{"formula": "rhombohedral RbZn7Pd7TaF48", "sg": "R3, rhombohedral", "xc": "r²SCAN0", "calculated band gap [eV]": 4.8}